amorphous InGaZnO_x (In/Ga/Zn molar ratio 1/3/6), O atom (bonded to 4 Zn; 3.03 Å from the defect) at an O vacancy holding two H (charge +2; as one H on metal and a hydroxyl; the missing O was bonded to 1 Ga and 3 Zn; nearest metals Ga at 1.7 Å, Zn at 2.0 Å, Zn at 2.1 Å, Zn at 2.4 Å and Ga at 3.3 Å)
functional: HSE06 on r2SCAN geometries
remark: such values missed their lab check; a learned potential made the glass; includes a lasting rearrangement of the glass
C_Q(¹⁷O): -3.01 MHz

OsAl [Pm-3m], randomly placed Al vacancies, 6.1 per 100 lattice sites, or 12% of the Al sites
functional: PBEsol
root-mean-square displacement of atoms from their ideal lattice positions: 0.16 angstrom
largest principal strain against the perfect crystal at equal volume (in any cell, uncertain by up to 2 points): 0.6 %

surface-hydroxylated α-Al₂O₃(0001) with bridge-bonded OH at an areal density of 15.3 nm⁻², gain peak (mostly the O-H stretch of hydrogen-bonded OH bonded to two Al; the lower in wavenumber of 2 such) in the infrared difference spectrum (after less before, reacting groups only, field normal to the surface, 20 cm-1 line width) of the step O-H* + Hf(OMe)4 → O-Hf(OMe)3* + MeOH, lateral cell size 1.4 nm²
functional: r2SCAN+rVV10
remark: such values missed their lab check in r2SCAN+rVV10; the product may have lower forms
harm. freq.: 3289 1/cm

amorphous Ga-Zn-O with Ga:Zn = 1:1, O atom (bonded to 1 Ga and 2 Zn; 2.52 Å from the defect) at an O vacancy holding one H (charge +1; as H on metal; the missing O was bonded to 2 Ga and 1 Zn; nearest metals Zn at 1.9 Å, Ga at 2.1 Å, Ga at 2.2 Å, Ga at 3.2 Å and Zn at 3.2 Å)
functional: r2SCAN
remark: such values missed their lab check; a learned potential made the glass
C_Q(¹⁷O): 4.78 MHz
EFG asymmetry parameter η: 0.63